Calculated properties

isolated Li⁰–Si⁰ atom pair, lowest-energy state found, zero impact parameter, as a function of c.m. collision energy | scalar-relativistic PBE0 (remark: not checked against measurements) | r_min(E = 1000 eV): 0.2049 Å | r_min(E = 3000 eV): 0.1073 Å
NH₂/NH-terminated amorphous Si₃N₄ (4.3 NH₂/nm², 4.3 NH/nm²), reaction Ru(tmm)(CO)3 → Ru(tmm)(CO)2* + CO (Ru(tmm)(CO)3 = tricarbonyl(trimethylenemethane)ruthenium) at a full inhibitor layer of acetic acid (bound by AcOH + NH2* → C2H3O2* + NH3; 4.3 per nm²), 10 Pa gas pressure, 1.16 nm² cell | transition-state theory on HSE06-D3(BJ)//r2SCAN+rVV10 (remark: not checked against measurements; a spectator ligand has slipped on or left its metal; from a constrained structure, not a true saddle; its edge-sharing tetrahedra may be unusually reactive; one patch of a glass that a learned potential made; the constraint may raise the top; the slab has a lower form; the true top may be higher; with estimated vibrations) | base-10 logarithm of the per-site net rate in s⁻¹ at 150 °C, assuming no competing reactions: -22.4 | base-10 logarithm of the per-site net rate in s⁻¹ at 250 °C, assuming no competing reactions: -18.2 | base-10 logarithm of the per-site net rate in s⁻¹ at 350 °C, assuming no competing reactions: -15.3